amorphous In0.48Ga0.32Sn0.2O1.6 was studied in r²SCAN+rVV10 (remark: a learned potential made the glass), where its ρ equals 6.408 g/cm^3, its elastic modulus (E) equals 120 GPa, its average cation CN equals 5.42, its avg. bond length equals 2.069 Å and its formation energy per atom (E_form) equals -1.85 eV atom⁻¹.

Within r²SCAN+rVV10, amorphous Si0.79Ba0.11Mg0.1OxNy (N/(N+O) = 0.54) (remark: a learned potential made the glass) is found to have a ρ of 3.244 g/cm^3, an elastic modulus (E) of 140 GPa, an average cation CN of 4.52, an avg. bond length of 1.980 Å and a formation energy per atom (E_form) of -1.96 eV atom⁻¹.

Within r²SCAN with HSE06's shift, amorphous Al43Ba39Si18 oxynitride with 34% N (remark: a learned potential made the glass) is found to have a calculated optical band gap (Tauc) of 3.65 eV and a refractive index n at λ = 633 nm of 1.879.

amorphous Al2O3/Ta2O5-doped HfO2 (4.9 mol% Al2O3 and 3.8 mol% Ta2O5) was studied in r2SCAN meta-GGA (remark: a learned potential made the glass), where its static dielectric constant ε_0 equals 19.0.

amorphous La0.51Si0.49OxNy (N/(N+O) = 0.33) was studied in a learned potential, where its ρ equals 4.882 g/cm^3, its atomic number density equals 68.26 atoms/nm³ and its average cation coordination equals 5.597.

Within r2SCAN meta-GGA, amorphous La2O3-doped HfO2 (6.4 mol% La2O3) (remark: a learned potential made the glass) is found to have a static dielectric constant ε_0 of 19.3.

amorphous Al75Nb15Hf10 oxide was studied in r2SCAN meta-GGA (remark: a learned potential made the glass), where its static dielectric constant ε_0 equals 11.5.

Within r2SCAN meta-GGA, amorphous Al2O3-MgO-P2O5 (40 mol% MgO and 18.4 mol% P2O5, balance Al2O3) (remark: a learned potential made the glass) is found to have a static dielectric constant ε_0 of 7.63.